Simulation summary

r2SCAN predicts that CaLa3Al2 (space group #26) has a ρ × λ (worst axis) of 43.3 ×10⁻¹⁶ Ω m² and a current spin polarization of 8 %.
r2SCAN predicts that ordered HfSb0.25As0.5P0.25 (space group #187) has a ρ × λ (worst axis) of 64.4 ×10⁻¹⁶ Ω m².
r2SCAN predicts that Hf4C2As (space group #63) has a ρ × λ (worst axis) of 49.5 ×10⁻¹⁶ Ω m².
r2SCAN predicts that Mg3In2Ga4 (space group #15) has a ρ × λ (worst axis) of 15.8 ×10⁻¹⁶ Ω m².
r2SCAN predicts that Sc4Pt5In (space group #123) has a ρ × λ (worst axis) of 15.4 ×10⁻¹⁶ Ω m².
r2SCAN gives Ca11Cu4In9 (space group #65) a ρ × λ (worst axis) of 56.4 ×10⁻¹⁶ Ω m².
r2SCAN predicts that VRhPd (space group #63) has a ρ × λ (worst axis) of 40.5 ×10⁻¹⁶ Ω m².
r2SCAN gives LaSnO (space group #129) a ρ × λ (worst axis) of 131 ×10⁻¹⁶ Ω m².
r2SCAN gives MgZrCoRh (space group #99) a ρ × λ (worst axis) of 63.6 ×10⁻¹⁶ Ω m².
r2SCAN gives LaMgPd2Ge2 (space group #164) a ρ × λ (worst axis) of 17.8 ×10⁻¹⁶ Ω m².
r2SCAN predicts that Mn2Pd3Ga (space group #65) has a ρ × λ (worst axis) of 32.9 ×10⁻¹⁶ Ω m².
r2SCAN predicts that IrZnIn (space group Pmmm) has a ρ × λ (worst axis) of 16.0 ×10⁻¹⁶ Ω m².
r2SCAN predicts that MgPd6Sn (space group #123) has a ρ × λ (worst axis) of 11.7 ×10⁻¹⁶ Ω m².
r2SCAN predicts that Tm5Pt3 (space group #193) has a ρ × λ (worst axis) of 26.5 ×10⁻¹⁶ Ω m².
r2SCAN gives TiCr6P4 (space group #187) a ρ × λ (worst axis) of 90.3 ×10⁻¹⁶ Ω m².
r2SCAN predicts that Ca2YPd3 (space group #65) has a ρ × λ (worst axis) of 16.0 ×10⁻¹⁶ Ω m².
r2SCAN gives Ti2Zn (space group Cmcm) a ρ × λ (worst axis) of 62.0 ×10⁻¹⁶ Ω m² and a current spin polarization of 21 %.
r2SCAN gives TiPd4Cu (space group #12) a ρ × λ (worst axis) of 20.0 ×10⁻¹⁶ Ω m².
r2SCAN gives PdCuAu5 (space group #65) a ρ × λ (worst axis) of 12.8 ×10⁻¹⁶ Ω m².
r2SCAN gives Mg2IrSi2 (space group #12) a ρ × λ (worst axis) of 30.8 ×10⁻¹⁶ Ω m².
r2SCAN gives Y2Rh2Si (space group #15) a ρ × λ (worst axis) of 33.1 ×10⁻¹⁶ Ω m².
r2SCAN gives Cu2AgZn2 (space group #12) a ρ × λ (worst axis) of 9.79 ×10⁻¹⁶ Ω m².
r2SCAN gives MgAg2Zn6 (space group #71) a ρ × λ (worst axis) of 11.2 ×10⁻¹⁶ Ω m².
r2SCAN gives ScTiCu4Ga2 (space group #123) a ρ × λ (worst axis) of 17.6 ×10⁻¹⁶ Ω m².